DFT results

trigonal LaN2Ru (P3_121) / MACE-MPA-0 (machine-learned potential) / volume per atom: 15.5 Å³/atom
trigonal AsIn4N2P (P3m1) / r2SCAN meta-GGA / density: 5.880 g cm⁻³ / average nearest-neighbor distance: 2.287 angstrom / cell length a: 3.865 angstrom / length of lattice vector c: 12.95 angstrom
hexagonal Ge6Ir6U (P6/mmm) / r2SCAN meta-GGA (remark: not the ground state) / average DOS within approximately ±0.4 eV of the Fermi level: 0.442 states/eV per atom / DOS spin polarization near E_F: 30.72 % / maximum spin magnetic moment on a single atom: 1.981 μ_B
tetragonal AlCaIn2Mn (P4/mmm), lattice parameters set to BaMnAlIn2 values / rMS-RPBEl (remark: doubtful) / average DOS within approximately ±0.2 eV of the Fermi level: 0.405 states/eV per atom / maximum spin magnetic moment on a single atom: 2.351 μ_B
CdPd5AlGa (I4mm) / MS0 / volume per atom: 14.8 Å³/atom
hexagonal C3Ge3Pb2 (P-6m2) / r²SCAN+rVV10 / density: 6.139 g cm⁻³ / average nearest-neighbor distance: 2.226 angstrom / cell length a: 3.851 angstrom / average Pb-site bond length (3 nearest neighbors): 2.223 angstrom
tetragonal HgNi2Ta (P4/mmm) / HSEsol / calculated bandgap: 0.00 eV
Cr3Ni (Pm-3n), +0.5% biaxial strain in the (001) plane / r2SCAN meta-GGA / density: 8.050 g cm⁻³ / average nearest-neighbor distance: 2.289 angstrom / shortest bond length from Ni to its first coordination sphere: 2.484 angstrom / longest Ni–X distance (X = first-shell neighbor): 2.497 angstrom / relative change in the (001) interplanar spacing: -0.320 %
orthorhombic BaO7Si2Zn2 (Cmcm), +4.5% [100]/[001] shear strain / SCAN0 / strong-absorption edge at α = 10 × 10⁴ cm⁻¹: 7.689 eV / reflectivity at 589 nm: 5.473 % / n at 589 nm: 1.611 / extinction coefficient κ (λ = 589 nm): 0.000 / n at 193 nm: 1.784 / extinction coefficient κ (λ = 193 nm): 0.001
cubic BaNdPt4 (F-43m) / r2SCAN meta-GGA / calculated bandgap: 0.00 eV
monoclinic Al2BrClTe2 (Cm) / DFT-LDA / electron effective mass m*: 0.37 m_0
trigonal Bi2SbTe3 (P-3m1), uniaxially strained by -1.5% along [0001] / PET-OMat-S+D3(BJ) (machine-learned potential) / strain energy: 0.464 meV per atom / uniaxial normal stress (compression negative): -0.311 GPa
Zn7MgSe7Te (P3m1) / PET-OMAD-S (machine-learned potential) / volume per atom: 23.5 Å³/atom
monoclinic AsCsCu (C2/m), (100)-plane biaxial strain: -0.5% / r²SCAN+D3(BJ) / volume per atom: 30.2 Å³/atom
orthorhombic Au3Li4 (Immm) / DFT (PBEsol) / volume per atom: 14.6 Å³/atom
rhombohedral BiSbSc2 (R-3m) / PET-OMat-S (machine-learned potential) / C44: 42.12 GPa / polycrystalline Poisson's ratio ν (Hill average): 0.293 / longitudinal acoustic velocity (polycrystalline average): 3.856 km s⁻¹ / speed of sound (shear waves, polycrystal): 2.086 km s⁻¹ / θ_D^el: 232.3 K
monoclinic AlAs2Ga3N2 (Pm), (001)-plane biaxial strain: +1% / DFT (PBEsol) / volume per atom: 16.3 Å³/atom
cubic AgPdY2 (Fm-3m) / WC / ΔH_f: -0.62 eV atom⁻¹
Sn3Pb (I-42d) / GAM / ΔH_f: 0.21 eV atom⁻¹
tetragonal HgPbSe2 (I-42d) / GW (G0W0@HSE06) / calculated lowest direct bandgap: 2.151 eV
monoclinic Al2GaIn3N5P (Cm) / r2SCAN meta-GGA / density: 5.446 g cm⁻³ / average nearest-neighbor distance: 2.029 angstrom / cell length a: 12.89 angstrom / lattice parameter b: 3.424 angstrom / length of lattice vector c: 8.217 angstrom / interaxial angle β in the conventional cell: 106.8 deg
orthorhombic HfNbS8Zr2 (C222) / WC / calculated bandgap: 0.00 eV
rhombohedral O6PbSc2Zr (R32) / QSGW / calculated bandgap: 4.44 eV
Sc4BiTeSeS (P2/m) / BEEF-vdW / average DOS within approximately ±0.2 eV of the Fermi level: 0.533 states/eV per atom